First-principles data

Q: What does HSE06 ΔSCF on r2SCAN+rVV10 geometries give for a surface Hf atom (bonded to 6 O, and to O of the adsorbate; 1.3 Å below the adsorbate-free surface's top heavy atom) beside the adsorbed product of the step MoO2Cl2 → MoO2Cl* + Cl* on bare monoclinic HfO2(-111) (coverage 0.76 per nm²) (remark: its lab check passed, but had no case like this; the product may have lower forms; less sure for a transition metal in a compound)?
A: The ΔE_B(Hf 4f7/2) relative to the substrate line is 0.25 eV.